{"compound": "C2H5OCl", "space_group": "P21", "method": "r2SCAN+D4", "net spin moment [μ_B/atom]": 0.00}